First-principles data

r2SCAN+rVV10 gives Hf(OEt)4 adsorbed on TiN(111), with a full layer of O in the places of the next N, and H on one O in three (coverage 0.62 per nm², reacted: HfC8H22O4 (with H2 from the surface, on O)) (remark: not checked against measurements; an idealized termination; counts from the monomer, though the vapour can be largely dimers; other products may be lower) a reactive adsorption energy relative to the gas-phase molecule (negative = exothermic) of -2.76 eV.
HSE06-D3//r2SCAN+rVV10 gives MoOCl4 adsorbed on Si(100)-(2×1), with one H on each dimer atom (coverage 0.85 per nm², reacted: split into MoCl4 (on H) and O (on Si), 1 Mo-O bond opened) (remark: not checked against measurements; other products may be lower) a reactive adsorption energy relative to the gas-phase molecule (negative = exothermic) of -2.84 eV.
r2SCAN+rVV10 gives H2 on clean W(110) (coverage 0.88 per nm², reacted: split into 2 × H (on W), 1 H-H bond opened) (remark: this method missed its lab check; other products may be lower) a reactive adsorption energy relative to the gas-phase molecule (negative = exothermic) of -1.66 eV.
r2SCAN+rVV10 predicts that the XeF2 adsorption complex on Si0.5Ge0.5(100)-(2x1) at an hydrogen coverage of one atom per dimer atom (coverage 0.82 per nm², reacted: split into Xe (unbound), F (on Si) and F (on Ge), 2 Xe-F bonds opened) (remark: not checked against measurements; one random arrangement of the alloy; other products may be lower) has a reactive adsorption energy relative to the gas-phase molecule (negative = exothermic) of -5.90 eV.
HSE06-D3//r2SCAN+rVV10 predicts that dicobalt hexacarbonyl tert-butylacetylene adsorbed on hydroxylated monoclinic ZrO2(-111), with 4.5 bridging OH per nm² (coverage 0.75 per nm², reacted: 1 of its O on 1 Zr, 1 of its Co on 1 O, rearranged, and in the adsorbate 1 Co-C bond opened and 1 C-C and 1 Co-C bonds formed, and in the surface 1 Zr-O bond opened) (remark: not checked against measurements; other products may be lower) has a reactive adsorption energy relative to the gas-phase molecule (negative = exothermic) of -1.83 eV.
ωB97M-V//r2SCAN+rVV10 predicts that Al(NEt2)3 adsorbed on α-cristobalite SiO2(101) with 4.9 single silanols per nm² (coverage 0.61 per nm², reacted: AlC12H31N3 (with H from the surface, on O)) (remark: the same calculation in r2SCAN+rVV10 missed its lab check; counts from the monomer, though the vapour can be largely dimers; other products may be lower) has a reactive adsorption energy relative to the gas-phase molecule (negative = exothermic) of -3.30 eV.
RPBE gives PH3 on clean Rh(111) (coverage 1.01 per nm², reacted: split into PH (on Rh) and 2 × H (on Rh), 2 P-H bonds opened) (remark: the same calculation in r2SCAN+rVV10 missed its lab check; other products may be lower) a reactive adsorption energy relative to the gas-phase molecule (negative = exothermic) of -2.49 eV.
RPBE-D3//r2SCAN+rVV10 gives adsorbed SF4 on unpassivated Ge(100) with a p(2×2) buckled-dimer reconstruction (coverage 0.78 per nm², reacted: split into SF2 (on Ge) and 2 × F (on Ge), 2 S-F bonds opened) (remark: the same calculation in r2SCAN+rVV10 missed its lab check; other products may be lower) a reactive adsorption energy relative to the gas-phase molecule (negative = exothermic) of -2.74 eV.